{"compound": "monoclinic hafnium dioxide", "system": "complex formed by N incorporated on the O sublattice and C incorporated on the O sublattice, lowest-energy configuration for each charge state", "method": "DD-r2SCAN", "remark": "not checked against measurements", "lowest principal value of the force dipole tensor at defect charge q = +1, Fermi level at the top of the valence band (positive when it dilates the crystal) [eV]": -5.4, "second-largest principal value of the elastic dipole tensor Pij at q = +1 with the Fermi level at the valence band edge (positive sign for expansion) [eV]": 1.9, "largest principal elastic dipole component, q = +1, Fermi level referenced to and set at the VBM (positive sign for lattice dilation) [eV]": 4.5}
{"compound": "4H-carborundum", "system": "complex formed by a Si-site vacancy and P incorporated on the Si sublattice, most stable configuration on the diffusion path", "method": "DFT-PBEsol", "remark": "a rival form or path lies close; the supercell may bias an open shell's anisotropy; not checked against measurements", "lowest principal value of the force dipole tensor at defect charge q = -2, Fermi level at the top of the valence band (positive when it dilates the crystal) [eV]": -6.2, "second-largest principal value of the elastic dipole tensor Pij at q = -2 with the Fermi level at the valence band edge (positive sign for expansion) [eV]": 1.8, "largest principal elastic dipole component, q = -2, Fermi level referenced to and set at the VBM (positive sign for lattice dilation) [eV]": 7.0}
{"compound": "alpha-Al2O3", "space_group": "R-3c", "system": "C on Al's site next to N on O's site, in its lowest form at each charge", "method": "DFT-HSE06", "remark": "not checked against measurements", "lowest principal value of the force dipole tensor at defect charge q = -2, Fermi level at the top of the valence band (positive when it dilates the crystal) [eV]": 7.8, "second-largest principal value of the elastic dipole tensor Pij at q = -2 with the Fermi level at the valence band edge (positive sign for expansion) [eV]": 18.7, "largest principal elastic dipole component, q = -2, Fermi level referenced to and set at the VBM (positive sign for lattice dilation) [eV]": 27.5}
{"compound": "diamond cubic elemental silicon", "system": "complex formed by a C interstitial and a substitutional Sn atom, lowest-energy configuration for each charge state", "method": "DFT-HSE06", "lowest eigenvalue of the elastic dipole tensor in charge state 0 (positive for lattice expansion) [eV]": 0.8, "intermediate principal elastic dipole component, charge 0 (sign convention: positive = expansive) [eV]": 11.6, "highest principal component of the elastic dipole tensor, P_max (charge state 0, positive for expansion of the host) [eV]": 22.9}